Computed values

Q: What does LDA + Kubo-Greenwood on PBEsol geometries give for random substitution of aluminum by ruthenium in scandium trialuminide (Pm-3m) (Al-site fraction 4%, overall site fraction 2.9/100, no phonons, direction-averaged)?
A: The ρ_res is 65.6 uOhm cm and the concentration-normalised residual resistivity of the defects is 23 μΩ cm per % of sites.

Q: What does PBEsol + Kubo-Greenwood give for random substitution of rhodium by tungsten in rhodium aluminide (Pm-3m) (Rh-site fraction 6%, overall site fraction 2.8/100, no phonons, direction-averaged) (remark: the extrapolation to zero broadening is over 20% unsure)?
A: The ρ_res is 69.7 uOhm cm and the concentration-normalised residual resistivity of the defects is 25 μΩ cm per % of sites.

Task: estimate the r2SCAN + Kubo-Greenwood on PBEsol geometries result for randomly distributed substitutional V on Ir sites in iridium (Fm-3m) (defect-to-lattice-site ratio 12.0:100, frozen ions, orientationally averaged) (remark: spin-orbit coupling, which is left out, would probably raise it).
Answer: ρ_res 29.9 uOhm cm and concentration-normalised residual resistivity of the defects 2.5 μΩ cm per % of sites

Q: What does LDA + Kubo-Greenwood on PBEsol geometries give for random substitution of tungsten by molybdenum in wolfram (Im-3m) (defect-to-lattice-site ratio 6.0:100, frozen ions, orientationally averaged) (remark: the extrapolation to zero broadening is over 20% unsure; may be somewhat high, as the method gives the perfect crystal a resistivity too; spin-orbit coupling, which is left out, would probably raise it)?
A: The ρ_res is 0.44 uOhm cm and the concentration-normalised residual resistivity of the defects is 0.073 μΩ cm per % of sites.

Task: estimate the r2SCAN + Kubo-Greenwood on PBEsol geometries result for random substitution of ruthenium by bromine in ruthenium metal (P63/mmc) (defect-to-lattice-site ratio 6.2:100, frozen ions, orientationally averaged).
Answer: ρ_res 53.9 uOhm cm and concentration-normalised residual resistivity of the defects 8.6 μΩ cm per % of sites

Q: What does LDA + Kubo-Greenwood on PBEsol geometries give for randomly placed Re atoms on Cu sites in Cu (Fm-3m) (12.0 per 100 lattice sites, atoms at rest, averaged over directions)?
A: The ρ_res is 144 uOhm cm and the concentration-normalised residual resistivity of the defects is 12 μΩ cm per % of sites.

Q: What does PBEsol + Kubo-Greenwood give for randomly placed Co atoms on Ni sites in NiSi (Pnma) (12.0 per 100 lattice sites, or 24% of the Ni sites, atoms at rest, averaged over directions) (remark: over 15% unsure, as the sampled cells differ)?
A: The ρ_res is 26.9 uOhm cm and the concentration-normalised residual resistivity of the defects is 2.2 μΩ cm per % of sites.

Task: estimate the LDA + Kubo-Greenwood on PBEsol geometries result for random substitution of aluminum by indium in nickel monoaluminide (Pm-3m) (Al-site fraction 50%, overall site fraction 25.0/100, no phonons, direction-averaged) (remark: over 15% unsure, as the sampled cells differ; the extrapolation to zero broadening is over 20% unsure).
Answer: ρ_res 7.2 uOhm cm and concentration-normalised residual resistivity of the defects 0.29 μΩ cm per % of sites

Q: What does r2SCAN + Kubo-Greenwood on PBEsol geometries give for random substitution of tantalum by copper in tantalum metal (Im-3m) (defect-to-lattice-site ratio 12.0:100, frozen ions, orientationally averaged)?
A: The ρ_res is 55.7 uOhm cm and the concentration-normalised residual resistivity of the defects is 4.6 μΩ cm per % of sites.

Q: What does PBEsol + Kubo-Greenwood give for random substitution of aluminum by tantalum in aluminium (Fm-3m) (defect-to-lattice-site ratio 2.9:100, frozen ions, orientationally averaged)?
A: The ρ_res is 17.0 uOhm cm and the concentration-normalised residual resistivity of the defects is 5.9 μΩ cm per % of sites.

Task: estimate the LDA + Kubo-Greenwood on PBEsol geometries result for random substitution of silicon by sulfur in titanium disilicide (Fddd) (Si-site fraction 9%, overall site fraction 6.2/100, no phonons, direction-averaged) (remark: over 15% unsure, as the sampled cells differ; the extrapolation to zero broadening is over 20% unsure).
Answer: ρ_res 40.8 uOhm cm and concentration-normalised residual resistivity of the defects 6.6 μΩ cm per % of sites